FeGeOS [P4/nmm]
functional: LDA
net magnetic moment μ: 0.9 Bohr magnetons per atom